Simulation summary

trigonal Al3As4In3Sb2 (P3m1, No. 156) was studied in HSE06 hybrid DFT, where its a-axis lattice constant equals 4.285 Å, its c equals 20.95 Å, its crystallographic density Dx equals 4.828 g/cm³, its average distance from each atom to its closest neighbor equals 2.570 Å, its shortest Al–neighbor distance in the first coordination shell equals 2.452 Å and its maximum first-shell Al–neighbour separation r_max equals 2.664 Å.
monoclinic H2RbSi (C2, No. 5) was studied in r2SCAN meta-GGA, where its a-axis lattice constant equals 11.73 Å, its b-axis lattice constant equals 5.474 Å, its c equals 7.988 Å, its crystallographic density Dx equals 1.981 g/cm³, its average distance from each atom to its closest neighbor equals 1.873 Å and its conventional unit cell angle β equals 130.9 deg.